DFT results

- TiSrO3 in P4mm: GW (G0W0@PBE) calculated band gap E_g 3.36 eV [experimental value: TiSrO3 (cubic perovskite, Pm-3m): band gap = 3.25 eV]